First-principles data

- Zr2TeSe in Pmc2_1: mBEEF (remark: doubtful: the cell and its end members may not have kept one structure) alloy formation enthalpy from the Pnma parent compounds ZrTe and ZrSe 35.72 meV per atom